- NiF3 (C2/c): r2SCAN+U fit to orders, Monte Carlo T_C (energy-mapping method) 206 K